With rev-vdW-DF2, we obtain for Zr2STe3 (Pm) a N(E) within ~0.2 eV of EF of 0.251 states/eV per atom.